PBEsol predicts that the band of the bend of SiH bonded to three Si (4 modes per cell) at the reacting site before the step Si-H* + HfBr4 → Si-HfBr3* + HBr on Si(100)-(2×1):H with one H bonded to each Si of every dimer (1.2 nm² cell) (remark: not checked against measurements; rough, from few k-points) has an infrared intensity (per cell, summed over both in-plane directions) of 1200 km/mol.
r2SCAN+rVV10 predicts that the band of the rock of CH3 bonded to N (the 3rd highest in wavenumber of 4 such; one mode per cell) at the reacting site after the step O-H* + O-Hf(C5H5)(NMe2)2* → (O)2Hf(C5H5)(NMe2)* + HNMe2 (earlier: HfCp(NMe2)3 binds at O-H and loses NMe2 as HNMe2) on amorphous SiO2 surface carrying 4.1 × 10¹⁴ OH/cm² (1.5 nm² cell) (remark: not checked against measurements; one small patch, and a learned potential made the glass; the product may have lower forms) has an infrared intensity (per cell, field normal to the surface) of 0.1 km/mol.
PBEsol predicts that the band of the N-C stretch of CH3 bonded to N (the 3rd highest in wavenumber of 3 such; 2 modes per cell) at the reacting site after the step N-H* + Hf(NEtMe)4 → N-Hf(NEtMe)3* + HNEtMe on β-Si3N4(0001) with 6.0 NH2 and 6.0 NH per nm² (1.5 nm² cell) (remark: not checked against measurements; the product may have lower forms; rough, from few k-points) has an infrared intensity (per cell, summed over both in-plane directions) of 270 km/mol.